Calculated properties

| crystal | case | method | remark | oxygen-17 quadrupolar coupling C_Q [MHz] |
|---|---|---|---|---|
| amorphous InGaZnO4 of low density (4.75 g/cm³) | O atom (bonded to 1 In, 1 Ga and 1 Zn; to 1 In, 1 Ga and 2 Zn without the defect; 2.38 Å from the defect) at an O vacancy (charge +2; the missing O was bonded to 2 In and 1 Zn; nearest metals In at 2.5 Å, Zn at 2.6 Å, In at 2.7 Å, Ga at 3.3 Å and Ga at 3.6 Å) | HSE06 on r2SCAN geometries | such values missed their lab check; a learned potential made the glass; the structure isn't a minimum in HSE06; includes a lasting rearrangement of the glass | 4.34 |